BEEF-vdW predicts that a La$_\text{Ru}^{0}$ center in La$_2$RuZn$_3$ (space group R$\bar{3}$m, rhombohedral) (24-atom simulation cell, with respect to the elemental phases) (remark: doubtful: it includes the strain energy of another functional's geometry) has a formation energy of 1.56 eV.

SevenNet-0 (machine-learned potential) gives a v$_\text{Al}^{0}$ center (site 3 of 6) in ScInAl$_6$N$_8$ (space group P3m1, trigonal) (48-atom simulation cell, with respect to the elemental phases) a formation energy of 8.93 eV.

DFT (LDA) predicts that a Ta$_\text{Hf}^{0}$ center (site 2 of 2) in Hf$_3$TaSe$_8$ (space group P$\bar{3}$m1, trigonal) (36-atom simulation cell, with respect to the elemental phases) (remark: doubtful: it includes the strain energy of another functional's geometry) has a formation energy of 1.97 eV.

hybrid DFT (HSE06) predicts that a v$_\text{Sn}^{0}$ center in LiSnAs (space group R$\bar{3}$m, rhombohedral) (24-atom simulation cell, with respect to the elemental phases) (remark: doubtful: it includes the strain energy of another functional's geometry) has a formation energy of 1.35 eV.

MACE-MPA-0 (machine-learned potential) predicts that a v$_\text{Ge}^{0}$ center (site 2 of 4) in Ti$_4$Pt$_3$NiGe$_4$ (space group R3m, rhombohedral) (36-atom simulation cell, with respect to the elemental phases) has a formation energy of 3.02 eV.

DFT (PBEsol) predicts that a Pd$_\text{Ti}^{0}$ center in Ti$_2$PdSi$_2$ (space group P4/mbm, tetragonal) (30-atom simulation cell, with respect to the elemental phases) has a formation energy of 1.15 eV.

DFT (PBEsol) gives a neutral Ga vacancy in BaPtGa (space group P213) (24-atom cell, from the pure elements) a formation energy of 2.13 eV.

DFT (PBEsol) gives a neutral Pt vacancy in MgPtCu4 (space group F-43m) (24-atom cell, from the pure elements) a formation energy of 2.27 eV.

MACE-MPA-0 (machine-learned potential) gives a neutral O vacancy (site 2 of 2) in La2RuIrP2O2 (space group P-4m2) (32-atom cell, from the pure elements) a formation energy of 4.87 eV.

DFT (PBEsol) predicts that a neutral Th-on-Ba antisite in BaThP2O8 (space group C2/c) (48-atom cell, from the pure elements) has a formation energy of 5.28 eV.

hybrid DFT (HSE06) gives a Zr$_\text{Co}^{0}$ center in MgZrCo$_4$ (space group F$\bar{4}$3m, cubic) (24-atom simulation cell, with respect to the elemental phases) (remark: doubtful: it includes the strain energy of another functional's geometry) a formation energy of 1.51 eV.

rev-vdW-DF2 predicts that a Se$_\text{Pd}^{0}$ center in PdCu$_2$Se$_4$ (space group Imma, orthorhombic) (28-atom simulation cell, with respect to the elemental phases) (remark: doubtful: it includes the strain energy of another functional's geometry) has a formation energy of 1.37 eV.

hybrid DFT (HSE06) gives a neutral O interstitial in CaInVF6 (space group P312) (27-atom cell, from the pure elements) (remark: doubtful: it includes the strain energy of another functional's geometry) a formation energy of -0.29 eV.

vdW-DF-cx predicts that a Va$_\text{Si}^{0}$ center (next to 8 Mo, 1 Ta and 1 V) in TaVMo$_8$Si$_6$ (space group C2, monoclinic) (32-atom simulation cell, with respect to the elemental phases) (remark: doubtful: it includes the strain energy of another functional's geometry) has a formation energy of 3.48 eV.

DFT (r2SCAN) gives a H$_\text{i}^{0}$ center in FeCo$_6$Ge (space group P$\bar{6}$m2, hexagonal) (24-atom simulation cell, with respect to the elemental phases) a formation energy of -0.04 eV.

rev-vdW-DF2 gives a v$_\text{O}^{0}$ center (next to 1 Ge) in Mg$_2$Sn$_2$GeO$_8$ (space group C2/m, monoclinic) (26-atom simulation cell, with respect to the elemental phases) (remark: doubtful: it includes the strain energy of another functional's geometry) a formation energy of 4.68 eV.

DFT (r2SCAN) gives a neutral Au-on-Sn antisite (site 1 of 3) in AuSn4Sb3 (space group Pmn21) (32-atom cell, from the pure elements) (remark: doubtful: it includes the strain energy of another functional's geometry) a formation energy of 0.14 eV.

DFT (LDA) gives a v$_\text{P}^{0}$ center (site 1 of 3) in In$_2$PSb (space group P3m1, trigonal) (36-atom simulation cell, with respect to the elemental phases) (remark: doubtful: it includes the strain energy of another functional's geometry) a formation energy of 1.89 eV.

r2SCAN+D3(BJ) predicts that an As$_\text{Cu}^{0}$ center (site 1 of 3) in Ca$_2$Cu$_4$GeAs$_3$ (space group P$\bar{4}$m2, tetragonal) (30-atom simulation cell, with respect to the elemental phases) has a formation energy of 2.17 eV.

DFT (r2SCAN) predicts that a v$_\text{Ge}^{0}$ center (site 6 of 8) in SnGe$_4$ (space group Cm, monoclinic) (30-atom supercell, Ge-rich conditions) has a formation energy of 2.13 eV.

DFT (PBEsol) predicts that a N$_\text{i}^{0}$ center in NpSbSe (space group P4/nmm, tetragonal) (24-atom simulation cell, with respect to the elemental phases) (remark: doubtful) has a formation energy of 0.83 eV.

r2SCAN+D3(BJ) predicts that a neutral Sn-on-Hg antisite in SnHgSe2 (space group R3m) (28-atom cell, from the pure elements) has a formation energy of -1.54 eV.

hybrid DFT (HSE06) predicts that a v$_\text{Al}^{0}$ center (next to 2 As and 2 Sb) in Ga$_3$Al$_2$As$_3$Sb$_2$ (space group Imm2, orthorhombic) (30-atom simulation cell, with respect to the elemental phases) (remark: doubtful: it includes the strain energy of another functional's geometry) has a formation energy of 3.45 eV.

hybrid DFT (HSE06) predicts that a v$_\text{In}^{0}$ center (site 1 of 3) in In$_5$AlAs$_6$ (space group P$\bar{1}$, triclinic) (36-atom simulation cell, with respect to the elemental phases) (remark: doubtful: it includes the strain energy of another functional's geometry) has a formation energy of 0.47 eV.

DFT (LDA) gives a neutral Cu interstitial in Ge6SSe4Te (space group P1) (24-atom cell, from the pure elements) (remark: doubtful: it includes the strain energy of another functional's geometry) a formation energy of 1.22 eV.

r2SCAN+D3(BJ) predicts that a Hf$_\text{i}^{0}$ center in Hf$_5$S$_6$Se$_2$Te$_2$ (space group Cm, monoclinic) (30-atom simulation cell, with respect to the elemental phases) has a formation energy of -0.68 eV.

hybrid DFT (HSE06) gives a neutral Cd-on-Zn antisite (site 1 of 3) in Cd5Zn3Se8 (space group Cm) (32-atom cell, from the pure elements) (remark: doubtful: it includes the strain energy of another functional's geometry) a formation energy of 0.13 eV.

MACE-MPA-0 (machine-learned potential) predicts that a neutral F vacancy (site 2 of 3) in PdF5 (space group C2/c) (36-atom cell, Pd-rich) (remark: doubtful: it includes the strain energy of another functional's geometry) has a formation energy of -0.13 eV.

PET-OMat-S (machine-learned potential) predicts that a Mg$_\text{Sn}^{0}$ center in MgIn$_2$SnO$_6$ (space group R3, rhombohedral) (40-atom simulation cell, with respect to the elemental phases) has a formation energy of 1.84 eV.

MACE-MPA-0 (machine-learned potential) gives a Sn$_\text{Y}^{0}$ center in MgYSn$_2$ (space group P4/mmm, tetragonal) (32-atom simulation cell, with respect to the elemental phases) a formation energy of 2.52 eV.

DFT (PBEsol) predicts that a neutral Te vacancy (site 1 of 6) in Cd5Zn3Se2Te6 (space group R3m) (48-atom cell, from the pure elements) has a formation energy of 2.07 eV.

PET-OMat-S (machine-learned potential) predicts that a Co$_\text{Fe}^{0}$ center (site 5 of 5) in Fe$_7$CoB$_4$ (space group Amm2, orthorhombic) (36-atom simulation cell, with respect to the elemental phases) has a formation energy of 0.09 eV.